With r2SCAN, we obtain for YCu<sub>2</sub>Au<sub>4</sub>Al intermetallic (space group R-3m) a DOS at the Fermi level of 0.36 per eV per atom.
Calculations on Y11Rh4In9 (space group Cmmm) with r2SCAN yield an electric field gradient V<sub>zz</sub> at Rh of 15.9 ×10²¹ V/m² and a Rh quadrupolar asymmetry parameter η<sub>Q</sub> of 0.48.
Calculations on Zr<sub>3</sub>Bi<sub>2</sub>Te (zirconium bismuth telluride) (space group Cmcm) with r2SCAN yield an atomic volume of 24.8 Å³ per atom.
Calculations on Be<sub>2</sub>(BO<sub>3</sub>)(OH)·H<sub>2</sub>O (space group P1) with r2SCAN+rVV10 yield an average QTAIM charge of Be of 1.76 e, an average QTAIM charge of H of 0.64 e, an average QTAIM charge of B of 2.43 e and an average QTAIM charge of O of -1.57 e.